Simulation summary

amorphous InGaZnO4 with a low mass density of 5.24 g cm⁻³, H atom (neighbours Ga at 1.58 Å (which has 3 O); nearest O at 2.70 and 2.77 Å; H at 2.23 Å) at an O vacancy holding two H (charge 0; as two H on metals; the missing O was bonded to 2 In and 1 Ga; nearest metals Ga at 1.8 Å, In at 2.3 Å, In at 2.4 Å, Ga at 3.2 Å and Ga at 3.4 Å) / HSE06 on r2SCAN geometries (remark: such values missed their lab check, which had only other elements; a learned potential made the glass) / quadrupole coupling C_Q of ²H 0.077 MHz / field-gradient asymmetry η 0.05